Simulation summary

Task: estimate the r2SCAN meta-GGA result for Au₅Zn₄Al (P4/mmm).
Answer: average DOS within approximately ±0.2 eV of the Fermi level 0.232 states/eV per atom

Task: estimate the HSE06 hybrid DFT result for the ordered Na₀.₅Li₀.₅O(112̄0) surface (P6₃/mmc) (8.2 Å film).
Answer: computed bandgap 3.7 eV

Task: estimate the r2SCAN meta-GGA result for KRh₂As₂ (I4/mmm).
Answer: enthalpy of formation -0.7 eV per atom

Task: estimate the r2SCAN meta-GGA result for Si substituting for As in In2Ga2AsSb3 (P3m1) (1 in 4).
Answer: computed highest occupied to lowest unoccupied eigenvalue gap 0.000 eV

Q: What does r2SCAN+SOC give for a neutral missing C atom (next to 5 Hf and 1 Zr) in Hf₃Zr₂C₂N₃ (I4mm) (50-atom cell, from the pure elements) (remark: doubtful: it includes the strain energy of another functional's geometry)?
A: The ΔEf is 2.0 eV.

Q: What does r2SCAN+D3(BJ) give for MgSn3Zn2O6 (Cm)?
A: The computed largest energy gap near the Fermi level is 2.201 eV and the computed highest occupied to lowest unoccupied eigenvalue gap is 2.201 eV.

Q: What does DFT (PBEsol) give for BaScAgS₂Se (Cmcm)?
A: The mean atomic volume is 23 Å³ per atom.

Task: estimate the sX-LDA result for the ordered GaP₀.₄Sb₀.₆(100) surface (Imm2) (8.3 Å film).
Answer: electron affinity χ 4.1 eV

Q: What does HSE06 hybrid DFT give for Si substituting for As (site 4 of 4) in In6GaP3As4 (R3m) (1 in 16) (remark: doubtful)?
A: The net magnetic moment of the simulation cell (spin only) is 0.000 μB and the largest local spin magnetic moment μ_spin is 0.000 μB.

Task: estimate the HSE06 hybrid DFT result for Te substituting for As (site 2 of 4) in In6NPAs4 (Pm) (1 in 8).
Answer: energy of substitution 0.1 eV

Task: estimate the DFT-LDA result for MgLa3Bi5 (P63/mcm).
Answer: average DOS within approximately ±0.4 eV of the Fermi level 0.561 states/eV per atom

Q: What does DFT (PBEsol) give for a neutral Ga antisite on the Fe site in CrFe₂GaC (P4/mmm) (30-atom cell)?
A: The average DOS within approximately ±0.4 eV of the Fermi level is 0.833 states/eV per atom, the spin polarisation near the Fermi level is -14.25 %, the net magnetic moment of the simulation cell (spin only) is 15.47 μB and the largest local spin magnetic moment μ_spin is 0.997 μB.

Q: What does BLYP+D3(BJ) give for the RbLi₂BiCl₆(112̄0) surface (R3̄) (9.9 Å film) (remark: doubtful: it includes the strain energy of another functional's geometry)?
A: The specific surface energy is 0.4 J m⁻².

Q: What does r2SCAN meta-GGA give for BaCoSe₂O₈ (R3̄)?
A: The largest local spin magnetic moment μ_spin is 2.666 μB.

Task: estimate the PET-MAD-S 1.6 (machine-learned potential) result for Zn replacing B in CuHg₂BSe₄ (I4̄) (1 in 5).
Answer: energy of substitution -1.2 eV

Q: What does DFT (PBEsol) give for Tl₅Te₃ (I4/mcm)?
A: The average DOS within approximately ±0.4 eV of the Fermi level is 0.379 states/eV per atom.